Simulation summary

Ti6Al2C [Fm-3m] | BEEF-vdW | electronic density of states near the Fermi level (within about 0.2 eV): 1.202 states/eV per atom | spin polarisation in the vicinity of the Fermi level: -35.48 % | largest atomic spin magnetic moment: 0.228 μ_B
PdCu3 [P63/mmc], (0001) surface, 8.4 Å film | DFT-PBEsol (remark: doubtful) | electronic density of states near the Fermi level (within about 0.2 eV): 0.370 states/eV per atom
PtCu6 [R-3], (10-11) surface, 12.9 Å film | r²SCAN+SOC | electronic density of states near the Fermi level (within about 0.2 eV): 0.345 states/eV per atom
PdAu4Ag3 [I4/mmm], (100) surface, 4.0 Å film | HSE12s | electronic density of states near the Fermi level (within about 0.2 eV): 0.211 states/eV per atom
Nb7Mo [I4/mmm], (100) surface, 6.9 Å film | r²SCAN+D3(BJ)-ATM (remark: doubtful) | electronic density of states near the Fermi level (within about 0.2 eV): 1.248 states/eV per atom
rhombohedral BaIrRhCu [R3m], (112̄0) facet, 6.5 Å film | DFT-PBEsol | electronic density of states near the Fermi level (within about 0.2 eV): 0.970 states/eV per atom | largest atomic spin magnetic moment: 0.000 μ_B
LuAlSi [Cmcm] | DFT-HSE06 | electronic density of states near the Fermi level (within about 0.2 eV): 0.227 states/eV per atom
rhombohedral AlSnS₂ [R3̄m], (112̄0) facet, 6.9 Å film | DFT-PBEsol | electronic density of states near the Fermi level (within about 0.2 eV): 0.200 states/eV per atom
tetragonal Co₈Cu [I4/mmm] | DFT-r2SCAN | electronic density of states near the Fermi level (within about 0.2 eV): 0.648 states/eV per atom | spin polarisation in the vicinity of the Fermi level: -62.49 % | largest atomic spin magnetic moment: 1.910 μ_B
orthorhombic TiIn₂ [Cmmm], (100) facet, 8.5 Å film | HSEsol+SOC | electronic density of states near the Fermi level (within about 0.2 eV): 0.461 states/eV per atom
trigonal HfPdNiAl [P3̄m1], (112̄0) facet, 10.4 Å film | HISS | electronic density of states near the Fermi level (within about 0.2 eV): 0.401 states/eV per atom
NiAl6 [R-3], (11-20) surface, 11.0 Å film | DFT (LDA) | electronic density of states near the Fermi level (within about 0.2 eV): 0.386 states/eV per atom